Computed values

Compound & System & Functional & Remark & Lasting energy change (of the relaxed slab and whatever left it, at rest, over the untouched slab and the free projectile) [eV] \\
\hline
Si(111):H (one H per top Si atom) after exchange of 5.2 H per nm² for F & one impact of a neutral 50 eV Ar atom, normal incidence, aimed 0.1 Å from the highest Si atom, on a line passing 0.10 Å from an H 1.5 Å above the top and 0.10 Å from an Si at the top, slab at 0 K & PBEsol on r2SCAN geometries & not checked against measurements; one trajectory, not a mean & 8.62 \\
α-cristobalite SiO2(101) with 4.9 single silanols per nm², after adding 2.5 HCl per nm² & one impact of a neutral 25 eV Ar atom, incident along the normal, aimed at a point 0.1 Å from the highest Si atom, on a line that passes 1.16 Å from H 0.5 Å above the top and 0.81 Å from O 0.1 Å below the top, slab at 0 K & r2SCAN+rVV10 on r2SCAN geometries & not checked against measurements; a longer run might end differently; one trajectory, not a mean & 0.68 \\